{"formula": "InGaZnO4", "sg": "P2/m", "case": "Hf-Mg pair (Hf_In–Mg_Zn), Ga and Zn ordered in rows, charge +1, on the In site with 6 O at 2.17 to 2.23 Å, atom: O with 1 Ga at 1.88 Å, 1 Mg at 1.98 Å, 1 Zn at 2.01 Å and 1 Hf at 2.33 Å, 2.0 Å from the defect", "xc": "HSE06 ΔSCF on r2SCAN geometries", "remark": "such values missed their lab check", "O 1s core-level shift relative to the same site in the perfect crystal [eV]": 0.37, "O 1s BE shift referenced to the mean over O sites in the pristine host [eV]": 0.43}
{"formula": "amorphous SiO2 with a surface Si-CH3 density of 4.1 nm⁻²", "case": "O atom (in a molecule with no bond to the surface; bonded to C and Si; one of 4 alike) of intact adsorbed Si(OEt)4, adsorption density 0.69 nm⁻²", "xc": "r2SCAN ΔSCF on r2SCAN+rVV10 geometries", "remark": "not checked against measurements; one small patch, and a learned potential made the glass", "shift in oxygen 1s binding energy from that of oxygen bonded to carbon and silicon in tetraethoxysilane vapour [eV]": -0.80, "initial-state part of the O 1s shift (relative to O bonded to C and Si in gaseous Si(OEt)4) [eV]": -0.06, "final-state (screening) part of the O 1s shift (relative to O bonded to C and Si in gaseous Si(OEt)4) [eV]": -0.74}